Computed values

low-density amorphous InGaZnO4 (5.53 g/cm³), In atom (bonded to 5 O; 3.20 Å from the defect) at interstitial H (charge -1; as H on metal; nearest metals Ga at 1.6 Å, Zn at 2.0 Å, Ga at 2.6 Å, Zn at 3.1 Å and In at 3.2 Å)
functional: LAK on r²SCAN geometries
remark: such values missed their lab check, which had only other elements; a learned potential made the glass; usually not the lowest form at this charge
¹¹⁵In NMR quadrupolar coupling parameter C_Q: -212 MHz

gaseous WOF2⁺, doublet, cation of: difluorooxotungsten
functional: ωB97X-D3(BJ)
harmonic frequency ω_1 (of 6 modes, lowest first): 120 cm^-1
harmonic frequency ω_2 (of 6 modes, lowest first): 202 cm^-1
harmonic frequency ω_3 (of 6 modes, lowest first): 292 cm^-1
harmonic frequency ω_4 (of 6 modes, lowest first): 787 cm^-1
harmonic frequency ω_5 (of 6 modes, lowest first): 802 cm^-1
harmonic frequency ω_6 (of 6 modes, lowest first): 1160 cm^-1

tetragonal ZrO2, point defect Si_O
functional: DD-RSH-CAM
remark: this charge state isn't settled
d_NN(Si–O) at q = +6: 1.72 Å
distance of the Si atom from the lattice site, charge +6: 2.52 Å
d_NN(Si–O) at q = +4: 1.66 Å
distance of the Si atom from the lattice site, charge +4: 1.85 Å
d_NN(Si–Zr) at q = -2: 2.45 Å
distance of the Si atom from the lattice site, charge -2: 0.58 Å

LuPd2Ge in Pnma, r2SCAN structure, axes c < b < a
functional: r²SCAN + Boltzmann transport with a constant mean free path
remark: not checked against measurements
transverse ordinary magnetoresistance Δρ/ρ_0 (three-axis mean, B × mean free path = 100 T·nm): 2.6 %
transverse ordinary magnetoresistance Δρ/ρ_0 (three-axis mean, B × mean free path = 1000 T·nm): 66 %
relative resistivity change from orbital motion in a longitudinal magnetic field, averaged over three axes at Bℓ = 100 T nm: 1.3 %
relative resistivity change from orbital motion in a longitudinal magnetic field, averaged over three axes at Bℓ = 1000 T nm: 22 %

gas-phase reaction Cd(OiPr)2 → CdH(OiPr) + Me2CO
functional: PBE0-D3(BJ)
remark: not checked against measurements
heat of reaction at 298 K (ΔH, negative if exothermic): 43.0 kJ/mol
ΔS of reaction at T = 298 K and p = 1 bar: 181 J/(mol K)

gas-phase reaction Cu(acac)2 + H2 → CuH(acac) + Hacac, acac: acetylacetonato
functional: transition-state theory on r²SCAN-D4//PBE0-D3(BJ)
remark: not checked against measurements; the saddle lies below the separated products; oxidative addition wasn't searched
log10(k′/s⁻¹), with k′ the pseudo-first-order rate constant at 100 Pa co-reactant and 200 °C: -8.2
log10(k′/s⁻¹), with k′ the pseudo-first-order rate constant at 100 Pa co-reactant and 300 °C: -6.0
log10(k′/s⁻¹), with k′ the pseudo-first-order rate constant at 100 Pa co-reactant and 400 °C: -4.4

Nb_Si defect 2.5 Å beneath the Ni/Si-terminated (111) surface of NiSi, b < a < c setting
functional: rev-vdW-DF2
remark: this method missed its lab check on pure metals; a whole plane shifted sideways, so it may depend on the slab's size
substitution energy E_sub (Nb on the Si site, elemental solid reference states): 1.29 eV
impurity segregation energy, E(this site) − E(same site type 4.9 Å deep): -0.38 eV

rutile cell of 16 TiO2 formula units in which 1 N and 1 F occupy O sites, lowest arrangement found, stress-free, space group Fmm2, the ideal rutile cell's axes a ≤ b, single domain at 0 K and fixed strain
functional: r²SCAN+rVV10 with PBEsol's Born charges and ε∞
remark: this method missed its lab check; functionals disagree over twofold along one direction; functionals disagree on how polar it is; the cell is polar, so this may be a frozen ferroelectric's response; undoped rutile TiO2 comes out much too soft
orientationally averaged static dielectric constant: 610
static k-value in the a direction: 700
static permittivity ε_b: 700
static permittivity parallel to the c axis: 431

AlN in F-43m, yttrium replacing aluminum at the intrinsic stacking fault on the (111) plane, charge q = 0, vs. the same site in the bulk crystal
functional: PBEsol on rescaled r²SCAN geometries (VASP)
remark: not checked against measurements
E_site at d = 0.3 Å from the fault center (cation-face side, hexagonal layer): -0.053 eV
relative energy of the site in a hexagonally stacked layer 2.2 Å from the fault centre towards the anion-terminated face: 0.040 eV
E_seg (cubic stacking, 2.8 Å from the fault midplane toward the cation face): -0.129 eV

clean α-Al2O3(0001) surface, surface O atom (bonded to H and 3 Al; donating an H bond to O; 0.1 Å below the adsorbate-free surface's top heavy atom) beside reacted HCOOH (split into CHO2 (on Al) and H (on O)), surface coverage 0.73 nm⁻²
functional: r²SCAN ΔSCF on r²SCAN+rVV10 geometries
remark: other products may be lower
O 1s XPS binding energy referred to the vacuum level of the surface before adsorption and calibrated to a single measured peak: 537.21 eV
O 1s BE shift from the substrate signal: 1.87 eV
initial-state contribution to the O 1s core-level shift relative to the substrate peak: 1.19 eV
screening component of the substrate-referenced oxygen 1s binding-energy shift: 0.68 eV

gas-phase dissociative ionization e⁻ + Mg(tBu)Cl → Mg(tBu) + Cl⁺ + 2 e⁻
functional: CCSD(T)//ωB97X-D3(BJ)
remark: not checked against measurements
thermodynamic energy threshold E_thr at 0 K: 17.72 eV

gas-phase reaction Ge(OiPr)4 → Ge(OiPr)3 + OiPr
functional: PBE0-D3(BJ)
R(Ge-O_LG) in the reactant, LG = leaving group: 1.751 Å
total Wiberg-Mayer bond order to the dissociating ligand: 0.78
compliance-based force constant of the bond that breaks: 404 N/m
q_Bader(LG), reactant (LG = leaving group): -0.62 e
unrelaxed electronic dissociation energy: 400 kJ/mol

the gas-phase dissociative electron attachment e⁻ + n-C4H10 → nBu + H⁻, parent molecule: butane
functional: ωB97M-V//ωB97X-D3(BJ)
remark: not checked against measurements
thermodynamic energy threshold E_thr at 0 K: 3.52 eV

HfSiO4 in I41/amd, Ga on Hf's site
functional: r2SCAN
unpaired-spin count for q = +1: 0.0
unpaired-spin count for q = 0: 1
unpaired-spin count for q = -1: 0.0
unpaired-spin count for q = -2: 1
unpaired-spin count for q = -3: 0.0
local magnetic moment on the Ga atom in charge state -2, within its PAW sphere: 0.54 Bohr magnetons

hydroxylated monoclinic HfO2(-111) with terminal and bridging OH densities of 2.3 and 2.3 nm⁻² respectively, band of the bend of OH bonded to two Hf (the 3rd highest in wavenumber of 3 such; one mode per cell) at the reacting site after the step O-H* + MoO2Cl2 → O-MoO2Cl* + HCl, slab model with a cell area of 1.3 nm²
functional: rev-vdW-DF2
remark: not checked against measurements; the product may have lower forms
absolute IR intensity A per cell (E-field perpendicular to the surface): 9.9 km/mol

H atom transfer from adsorbed CHNH2 to the Si-terminated TaSi2(10-12) surface, leaving CHNH*
functional: harmonic transition-state theory on RPBE//rev-vdW-DF2
remark: the surface itself rearranges
base-10 logarithm of the forward reaction rate constant in s⁻¹ at 200 °C: 4.3
base-10 logarithm of the forward reaction rate constant in s⁻¹ at 300 °C: 5.9
base-10 logarithm of the forward reaction rate constant in s⁻¹ at 400 °C: 7.0
log10 of the reverse rate constant in s⁻¹ at 300 °C, per site at unit coverages: 3.2